DFT results

## Ti₃CoPt₂Si₃ (P3m1, no. 156)
r2SCAN+rVV10 results
remark: doubtful: the average over energy may be far from the value at the Fermi level itself, and can even change the other way
density of states within about 0.2 eV of the Fermi level: 0.529 states/eV per atom

## AmNTe (P4/nmm, no. 129)
r2SCAN+D3(BJ) results
density of states within about 0.2 eV of the Fermi level: 0.813 states/eV per atom
spin polarisation near the Fermi level: 29.13 %
largest spin moment on one atom: 4.967 μB

## Co₃Pt₅ (Pmm2, no. 25)
WC results
density of states within about 0.2 eV of the Fermi level: 1.129 states/eV per atom
spin polarisation near the Fermi level: -42.08 %
largest spin moment on one atom: 1.941 μB

## InYS₂ (Cmme, no. 67)
DFT (r2SCAN) results
density of states within about 0.2 eV of the Fermi level: 0.146 states/eV per atom

## Y3PSb2 (P-3m1), +0.75% biaxial strain in the (0001) plane
hybrid DFT (HSE06) results
density of states within about 0.2 eV of the Fermi level: 0.104 states/eV per atom
energy relative to the unstrained cell: 1.041 meV/atom
mean in-plane stress, positive in tension: 0.836 GPa

## Sc2Sb2Se3Te3 (Imm2)
DFT (r2SCAN) results
remark: doubtful
density of states within about 0.2 eV of the Fermi level: 0.463 states/eV per atom

## CrCoPd6 (P4/mmm)
MS-B86bl results
remark: not the ground state
density of states within about 0.2 eV of the Fermi level: 1.133 states/eV per atom
spin polarisation near the Fermi level: 14.68 %
largest spin moment on one atom: 3.077 μB

## TaPt₂Pd (Pmmn, no. 59), -0.8% biaxial strain in the (001) plane
DFT-PBEsol results
density of states within about 0.2 eV of the Fermi level: 0.418 states/eV per atom
energy relative to the unstrained cell: 3.002 meV/atom
mean in-plane stress, positive in tension: -3.949 GPa

## Nb₅MoCo₄ (P4/mmm, no. 123), -1.5% biaxial strain in the (001) plane
DFT (LDA) results
density of states within about 0.2 eV of the Fermi level: 1.201 states/eV per atom

## MoPd (Pmma)
optB88-vdW results
density of states within about 0.2 eV of the Fermi level: 0.843 states/eV per atom
mean Fermi velocity: 3.581 10⁵ m/s

## Te₃As₄ (R3̄m, no. 166), +2.4% biaxial strain in the (0001) plane, other dimensions held
r2SCAN+D3(BJ) results
density of states within about 0.2 eV of the Fermi level: 0.065 states/eV per atom
energy relative to the unstrained cell: 12.21 meV/atom
mean in-plane stress, positive in tension: 3.084 GPa

## La₂Ir₄GaPb₃ (P4̄m2, no. 115)
DFT (LDA) results
density of states within about 0.2 eV of the Fermi level: 0.599 states/eV per atom

## Hf₄Co₂Cu (R3̄m, no. 166)
DFT-PBEsol results
density of states within about 0.2 eV of the Fermi level: 1.018 states/eV per atom

## SnSc2Te4 (R-3m)
vdW-DF-cx results
density of states within about 0.2 eV of the Fermi level: 0.902 states/eV per atom
energy relative to the I-4m2 structure: 495.6 meV/atom

## Ni5SnAs2 (Immm)
optB86b-vdW results
density of states within about 0.2 eV of the Fermi level: 0.675 states/eV per atom

## Hf3TiNi6 (Amm2)
DFT-PBEsol results
density of states within about 0.2 eV of the Fermi level: 0.611 states/eV per atom

## ZrTiSe₂Te₂ (P3m1, no. 156), at 1.5 GPa
optB88-vdW results
density of states within about 0.2 eV of the Fermi level: 0.322 states/eV per atom

## D022 vanadium trialuminide (I4/mmm, no. 139)
DFT-PBEsol results
density of states within about 0.2 eV of the Fermi level: 0.248 states/eV per atom
mean Fermi velocity: 2.043 10⁵ m/s
shear modulus (Hill average): 104.8 GPa
Young's modulus (Hill average): 246.7 GPa
elastic constant C11: 236.1 GPa
elastic constant C12: 100.8 GPa

## Nb₆AgAu₃ (Amm2, no. 38)
vdW-DF2 results
density of states within about 0.2 eV of the Fermi level: 0.751 states/eV per atom

## Hf₃PAs (Cmcm, no. 63)
hybrid DFT (HSE06) results
density of states within about 0.2 eV of the Fermi level: 0.268 states/eV per atom

## Mo₃Co₂NiSi₃ (P3m1, no. 156), +2% uniaxial strain along [1-100]
mBEEF results
density of states within about 0.2 eV of the Fermi level: 0.534 states/eV per atom

## WMo2Co (R-3m)
AM05 results
density of states within about 0.2 eV of the Fermi level: 1.017 states/eV per atom
mean Fermi velocity: 4.076 10⁵ m/s
spin polarisation near the Fermi level: -14.01 %
largest spin moment on one atom: 0.992 μB

## Ta2WB6 (R-3m), +2% uniaxial strain along [11-20], other dimensions held
WC results
density of states within about 0.2 eV of the Fermi level: 0.377 states/eV per atom

## ScTiCu (Cmmm)
DFT (r2SCAN) results
density of states within about 0.2 eV of the Fermi level: 1.101 states/eV per atom
spin polarisation near the Fermi level: -42.98 %
largest spin moment on one atom: 0.546 μB